DFT results

DFT-r2SCAN run on Gd5As2O10I (C2/m), at 300 K finished: median group velocity of heat-carrying phonons along the direction of highest thermal conductivity = 1.9 km/s, median lifetime of the phonons responsible for heat conduction along the easiest heat-flow direction = 4.9 ps
r²SCAN+rVV10 run on La2Br5 (P21/m), at 600 K finished: median group velocity of heat-carrying phonons along the direction of highest thermal conductivity = 1.3 km/s, median lifetime of the phonons responsible for heat conduction along the easiest heat-flow direction = 4.7 ps
DFT-r2SCAN run on Sr3P3N7 (P2/c), at 300 K finished: median group velocity of heat-carrying phonons along the direction of highest thermal conductivity = 2.4 km/s, median lifetime of the phonons responsible for heat conduction along the easiest heat-flow direction = 8.2 ps
DFT-r2SCAN run on Na2PdC2 (P-3m1), at 300 K finished: median group velocity of heat-carrying phonons along the direction of highest thermal conductivity = 5.9 km/s, median lifetime of the phonons responsible for heat conduction along the easiest heat-flow direction = 3.1 ps